Calculated properties

Ti2NbIn (space group Cmcm), (001) surface, 9.4 Å film by r2SCAN+SOC (remark: doubtful: it includes the strain energy of another functional's geometry) -> surface energy σ 1.92 J/m^2
Ni1 P1 Y2 (space group Amm2), (110) facet, film thickness 8.3 Å by r2SCAN -> surface energy σ 1.17 J/m^2